Calculated properties

Sn2Te2SeS (Pm) by PET-MAD-S 1.6 (machine-learned potential) (remark: without LO-TO splitting) → maximum zone-center phonon frequency (no LO-TO splitting) 272 cm⁻¹
InGaAl2Sb4 (P3m1), -1% biaxial strain in the (0001) plane by PBEsol (remark: without LO-TO splitting) → maximum zone-center phonon frequency (no LO-TO splitting) 319 cm⁻¹